First-principles data

Task: estimate the r2SCAN result for a neutral Mg vacancy (V_Mg) (next to 8 Ca and 6 Mg) in Ca3Mg2Al (P2/m) (48-atom cell).
Answer: greatest distance moved by any host atom 0.152 Å

Q: What does HISS give for ordered Cd0.2Hg0.4Zn0.4Se(100) surface (Imm2) (8.3 Å film)?
A: The ionization potential is 6.18 eV.

Q: What does PBEsol give for LaPtGe2 (P21/m)?
A: The cell volume per atom is 20.6 Å³/atom.

Task: estimate the r2SCAN result for a Bi dopant on a Sb site (Bi_Sb) in Pt6CuSb (Fm-3m) (1 in 4).
Answer: length of lattice vector a 7.936 Å, mean distance between the dopant and its 12 nearest neighbours 2.843 Å and atomic volume change ΔΩ/Ω_0 0.812 %

Q: What does PBEsol+DMFT give for a slab model of the (10-10) surface of Fe3Al (triiron aluminide) (about 9 Å thick ({10-10} on the underlying hexagonal axes), with Mn for the outermost Fe)?
A: The long-time d-shell moment in the paramagnet (maximum over sites) is 2.598 Bohr magnetons and the instantaneous d-shell moment (maximum over sites) is 3.048 Bohr magnetons.

Q: What does LDA give for a two-dimensional (2D) nanosheet of ordered W0.5Mo0.5S0.5Se1.5 (P21/m) (2 layers)?
A: The ionization potential is 4.90 eV.

Q: What does r2SCAN give for HfZrTiSiO8 (I-4)?
A: The direction-averaged hole mass m_h (harmonic mean) is 2.379 m_0.

Q: What does HSE06 give for Pb substituting for Bi (site 1 of 2) in Ca8Bi5S (I-4) (1 in 10) (remark: doubtful: it includes the strain energy of another functional's geometry)?
A: The energy of substitution is 1.22 eV.